DFT results

| Crystal | System | Theory | Remark | Result |
|---|---|---|---|---|
| a-InGaZnO4 obtained at a quenching rate of 270 K ps⁻¹ | O atom (of a hydroxyl; neighbours Zn at 1.98 Å (which has 4 O), Zn at 1.99 Å (5 O), In at 2.13 Å (5 O); H at 1.030 Å; 1.03 Å from the defect) at interstitial H (charge +1; as a hydroxyl; nearest metals Zn at 2.4 Å, Zn at 2.5 Å, Zn at 2.6 Å, Ga at 2.6 Å and In at 2.6 Å) | DFT-r2SCAN | such values missed their lab check; a learned potential made the glass | nuclear quadrupole coupling constant C_Q of ¹⁷O -2.76 MHz; electric-field-gradient (EFG) asymmetry η 0.12 |
| amorphous indium gallium zinc oxide with an atomic ratio of In:Ga:Zn = 3:1:2 | O atom (bonded to 4 In; 2.81 Å from the defect) at an O vacancy (charge +2; the missing O was bonded to 3 In and 1 Zn; nearest metals In at 2.4 Å, In at 2.5 Å, In at 2.6 Å, Zn at 2.8 Å and In at 3.5 Å) | LAK on r²SCAN geometries | such values missed their lab check; a learned potential made the glass | nuclear quadrupole coupling constant C_Q of ¹⁷O 2.70 MHz |
| amorphous indium gallium zinc oxide with an atomic ratio of In:Ga:Zn = 3:1:1 | O atom (bonded to 2 In, 1 Ga and 1 Zn; to 2 In and 2 Zn without the defect; 2.77 Å from the defect) at interstitial H (charge -1; as a hydroxyl; nearest metals In at 2.7 Å, In at 2.8 Å, In at 2.9 Å, In at 3.0 Å and Zn at 3.1 Å) | LAK on r²SCAN geometries | such values missed their lab check; a learned potential made the glass; metals trap two of the electrons, and in HSE06 such forms are almost never as stable as charge +1; includes a lasting rearrangement of the glass | nuclear quadrupole coupling constant C_Q of ¹⁷O 3.97 MHz |
| amorphous GaZnO_x (Ga/Zn = 5/1) | O atom (bonded to 3 Ga; 3.63 Å from the defect) at interstitial H (charge -1; as a hydroxyl; nearest metals Ga at 2.6 Å, Zn at 2.7 Å, Ga at 3.1 Å, Ga at 3.2 Å and Ga at 3.3 Å) | DFT-r2SCAN | such values missed their lab check; a learned potential made the glass; metals trap two of the electrons, and in HSE06 such forms are almost never as stable as charge +1; includes a lasting rearrangement of the glass | nuclear quadrupole coupling constant C_Q of ¹⁷O 6.29 MHz; electric-field-gradient (EFG) asymmetry η 0.42 |
| amorphous indium gallium zinc oxide with an atomic ratio of In:Ga:Zn = 2:2:1 | O atom (bonded to 1 In, 1 Ga and 1 Zn; 3.50 Å from the defect) at interstitial H (charge -1; as a hydroxyl; nearest metals Ga at 2.4 Å, Zn at 2.6 Å, Zn at 2.6 Å, In at 2.8 Å and Ga at 2.9 Å) | LAK on r²SCAN geometries | such values missed their lab check; a learned potential made the glass; it may ionize in a larger cell; metals trap two of the electrons, and in HSE06 such forms are almost never as stable as charge +1 | nuclear quadrupole coupling constant C_Q of ¹⁷O 4.66 MHz |
| amorphous In-Ga-Zn oxide (In:Ga:Zn = 2:1:1) | O atom (bonded to 2 In, 1 Ga and 1 Zn; 2.56 Å from the defect) at an O vacancy holding one H (charge +1; as H on metal; the missing O was bonded to 2 In and 2 Zn; nearest metals Zn at 1.8 Å, Zn at 2.0 Å, In at 2.3 Å, In at 2.6 Å and Ga at 3.4 Å) | HSE06 on r²SCAN geometries | such values missed their lab check; a learned potential made the glass; the sign means little, as η is near 1 | nuclear quadrupole coupling constant C_Q of ¹⁷O -1.59 MHz |
| amorphous InGaO_x (In/Ga = 2/1) | O atom (bonded to 4 In; to 3 In without the defect; 2.76 Å from the defect) at interstitial H (charge -1; as H on metal; nearest metals In at 1.8 Å, In at 2.2 Å, In at 2.5 Å, In at 3.0 Å and In at 3.2 Å) | LAK on r²SCAN geometries | such values missed their lab check; a learned potential made the glass; usually not the lowest form at this charge; includes a lasting rearrangement of the glass | nuclear quadrupole coupling constant C_Q of ¹⁷O 3.72 MHz |
| amorphous In-Ga-Zn oxide (In:Ga:Zn = 2:3:1) | O atom (bonded to 2 In, 1 Ga and 1 Zn; 3.45 Å from the defect) at interstitial H (charge +1; as a hydroxyl; nearest metals Ga at 2.4 Å, Zn at 2.8 Å, In at 2.8 Å, In at 3.4 Å and In at 3.5 Å) | DFT-r2SCAN | such values missed their lab check; a learned potential made the glass | nuclear quadrupole coupling constant C_Q of ¹⁷O 3.27 MHz; electric-field-gradient (EFG) asymmetry η 0.30 |
| non-crystalline In2O3 | O atom (bonded to 3 In at 2.12 to 2.16 Å), quenched sample no. 3, free of defects | DFT-r2SCAN | such values missed their lab check; a learned potential made the glass | nuclear quadrupole coupling constant C_Q of ¹⁷O 2.73 MHz; electric-field-gradient (EFG) asymmetry η 0.43 |
| amorphous In-Zn oxide (In:Zn = 1:1) | O atom (bonded to 2 In and 2 Zn at 1.94 to 2.18 Å) (the higher in coupling of 2 such), defect-free, quenched sample 2 | LAK on r²SCAN geometries | such values missed their lab check; a learned potential made the glass | nuclear quadrupole coupling constant C_Q of ¹⁷O 2.62 MHz |
| amorphous In-Ga-Zn oxide (In:Ga:Zn = 1:2:1) | O atom (bonded to 1 In, 1 Ga and 1 Zn; 3.54 Å from the defect) at interstitial H (charge +1; as a hydroxyl; nearest metals Zn at 2.5 Å, Zn at 2.5 Å, Zn at 2.5 Å, Ga at 3.2 Å and Ga at 3.2 Å) | LAK on r²SCAN geometries | such values missed their lab check; a learned potential made the glass | nuclear quadrupole coupling constant C_Q of ¹⁷O 4.64 MHz |
| amorphous InZnO_x (In/Zn = 1/2) | O atom (bonded to 2 In and 2 Zn; 3.72 Å from the defect) at an O vacancy (charge +2; the missing O was bonded to 1 In and 3 Zn; nearest metals Zn at 2.0 Å, Zn at 2.2 Å, In at 2.4 Å, Zn at 2.7 Å and Zn at 3.3 Å) | HSE06 on r²SCAN geometries | such values missed their lab check; a learned potential made the glass; includes a lasting rearrangement of the glass | nuclear quadrupole coupling constant C_Q of ¹⁷O -1.62 MHz |
| amorphous indium gallium zinc oxide with an atomic ratio of In:Ga:Zn = 1:1:2 | O atom (bonded to 2 Ga and 1 Zn at 1.85 to 1.94 Å), quenched sample no. 3, free of defects | LAK on r²SCAN geometries | such values missed their lab check; a learned potential made the glass | nuclear quadrupole coupling constant C_Q of ¹⁷O 4.31 MHz |
| amorphous Ga-Zn oxide (Ga:Zn = 1:2) | O atom (bonded to 1 Ga and 3 Zn at 1.87 to 2.18 Å), defect-free, quenched sample 1 | DFT-r2SCAN | such values missed their lab check; a learned potential made the glass | nuclear quadrupole coupling constant C_Q of ¹⁷O 1.64 MHz; electric-field-gradient (EFG) asymmetry η 0.58 |
| amorphous indium gallium zinc oxide with an atomic ratio of In:Ga:Zn = 4:2:3 | O atom (bonded to 2 In, 1 Ga and 1 Zn; 2.70 Å from the defect) at interstitial H (charge -1; as H on metal; nearest metals Zn at 1.7 Å, In at 2.0 Å, Ga at 2.5 Å, Zn at 3.0 Å and In at 3.1 Å) | LAK on r²SCAN geometries | such values missed their lab check; a learned potential made the glass; usually not the lowest form at this charge; includes a lasting rearrangement of the glass | nuclear quadrupole coupling constant C_Q of ¹⁷O -2.60 MHz |
| amorphous InZnO_x (In/Zn = 2/1) | O atom (bonded to 3 In and 1 Zn; 3.89 Å from the defect) at interstitial H (charge -1; as a hydroxyl; nearest metals In at 2.5 Å, Zn at 2.6 Å, In at 2.7 Å, In at 2.9 Å and In at 2.9 Å) | DFT-r2SCAN | such values missed their lab check; a learned potential made the glass; it may ionize in a larger cell; metals trap two of the electrons, and in HSE06 such forms are almost never as stable as charge +1; includes a lasting rearrangement of the glass | nuclear quadrupole coupling constant C_Q of ¹⁷O 3.36 MHz; electric-field-gradient (EFG) asymmetry η 0.28 |